First-principles data

When an O atom (neighbours Ga at 1.97 Å (which has 6 O), In at 2.10 Å (5 O), In at 2.19 Å (6 O), In at 2.29 Å (6 O)) in non-crystalline In-Ga oxide of metal composition In:Ga = 3:1 (defect-free, quenched sample 7, 1 eV broadening, energy scale calibrated to ZnO's measured peak) is calculated with LAK with a full core hole on r2SCAN geometries (remark: such values missed their lab check; a learned potential made the glass), the onset energy of the oxygen K-edge NEXAFS spectrum at the 0.25 Mb level is 532.03 eV, the center of gravity of the O K-edge absorption from 528 to 548 eV is 538.55 eV, the position of the 1st of 2 absorption peaks at the O K edge is 534.2 eV and the O K-edge absorption peak energy (2nd of 2 peaks) is 539.1 eV.
We ran r2SCAN+rVV10 on InMe3 adsorbed on bare monoclinic ZrO2(001) (coverage 0.93 per nm², intact) (remark: not checked against measurements; the surface is metastable, as it has a lower form) and found that its binding energy to the surface (negative if bound) is -1.56 eV.